DFT results

compound; space group; case; theory; remark; surface energy per unit area [J/m²]; experiment
SnCu2Pd2; C2/m; (100) surface, 12.6 Å thick; MACE-MPA-0 (machine-learned potential); -; 1.0; -
elemental selenium (Se); Cmcm; (110) surface, 8.7 Å thick; PBEsol+D3(BJ); doubtful: it includes the strain energy of another functional's geometry; 0.6; Se (P3121): mean surface energy 0.291 J/m² (sessile drop)
AgPd2Hf; P4/mmm; (110) surface, 7.2 Å thick; r²SCAN+SOC; -; 1.5; -
AlSr; R-3m; (11-20) surface, 6.7 Å thick; HSE03; doubtful: it includes the strain energy of another functional's geometry; 0.7; -
delafossite CuSmO2; -; (11-20) surface, 3.6 Å thick; r2SCAN; -; 0.7; -
CoBa2B2O6; C2/m; (100) surface, 4.2 Å thick; r²SCAN+rVV10; "not the ground state; doubtful: it includes the strain energy of another functional's geometry"; 0.9; -
IrSbS; Pca21; (010) surface, 6.0 Å thick; SevenNet-l3i5 (machine-learned potential); -; 0.9; -
Al5In; P4/mmm; (110) surface, 6.3 Å thick; HSE03; doubtful: it includes the strain energy of another functional's geometry; 0.7; -
LuB12; Fm-3m; (001) surface, 3.7 Å film; rev-vdW-DF2; doubtful: it includes the strain energy of another functional's geometry; 4.0; -
CoPt5; P-62m; (10-10) surface, 12.3 Å film; PET-OMat-S (machine-learned potential); -; 2.0; -
Sn2Ti2Sc2N; I4/mmm; (001) surface, 7.4 Å thick; r2SCAN; -; 0.7; -
AlGa2Sr2; C2/m; (010) surface, 4.6 Å thick; WC; doubtful: it includes the strain energy of another functional's geometry; 0.8; -